Computed values

Within G0W0@ωB97X-D3(BJ)//ωB97X-D3(BJ), gaseous Ni(EtCp) (name: (ethylcyclopentadienyl)nickel) (remark: not checked against measurements) is found to have an ionisation energy of occupied level 1, counted from the highest, degenerate levels grouped of 6.6 eV, an ionisation energy of occupied level 2, counted from the highest, degenerate levels grouped of 7.0 eV, an ionisation energy of occupied level 3, counted from the highest, degenerate levels grouped of 7.4 eV, an ionisation energy of occupied level 4, counted from the highest, degenerate levels grouped of 7.5 eV, an ionisation energy of occupied level 5, counted from the highest, degenerate levels grouped of 7.8 eV and an ionisation energy of occupied level 6, counted from the highest, degenerate levels grouped of 8.3 eV.
gaseous C2F5 (name: pentafluoroethyl radical) was studied in G0W0@ωB97X-D3(BJ)//ωB97X-D3(BJ) (remark: not checked against measurements), where its ionisation energy of occupied level 1, counted from the highest, degenerate levels grouped equals 10.9 eV, its ionisation energy of occupied level 2, counted from the highest, degenerate levels grouped equals 15.0 eV, its ionisation energy of occupied level 3, counted from the highest, degenerate levels grouped equals 15.4 eV, its ionisation energy of occupied level 4, counted from the highest, degenerate levels grouped equals 16.0 eV, its ionisation energy of occupied level 5, counted from the highest, degenerate levels grouped equals 16.5 eV and its ionisation energy of occupied level 6, counted from the highest, degenerate levels grouped equals 17.0 eV.
gaseous SiHFBr (name: bromofluorosilyl radical) was studied in G0W0@ωB97X-D3(BJ)//ωB97X-D3(BJ) (remark: not checked against measurements), where its ionisation energy of occupied level 1, counted from the highest, degenerate levels grouped equals 9.3 eV, its ionisation energy of occupied level 2, counted from the highest, degenerate levels grouped equals 11.5 eV, its ionisation energy of occupied level 3, counted from the highest, degenerate levels grouped equals 11.9 eV, its ionisation energy of occupied level 4, counted from the highest, degenerate levels grouped equals 12.9 eV, its ionisation energy of occupied level 5, counted from the highest, degenerate levels grouped equals 13.3 eV and its ionisation energy of occupied level 6, counted from the highest, degenerate levels grouped equals 15.5 eV.
gaseous Ru(Me-amd) (name: (N,N'-dimethylacetamidinato)ruthenium) was studied in G0W0@ωB97X-D3(BJ)//ωB97X-D3(BJ) (remark: not checked against measurements; a ground state's spin is unsure), where its ionisation energy of occupied level 1, counted from the highest, degenerate levels grouped equals 6.5 eV, its ionisation energy of occupied level 2, counted from the highest, degenerate levels grouped equals 6.6 eV, its ionisation energy of occupied level 3, counted from the highest, degenerate levels grouped equals 7.1 eV, its ionisation energy of occupied level 4, counted from the highest, degenerate levels grouped equals 7.3 eV, its ionisation energy of occupied level 5, counted from the highest, degenerate levels grouped equals 7.8 eV and its ionisation energy of occupied level 6, counted from the highest, degenerate levels grouped equals 8.1 eV.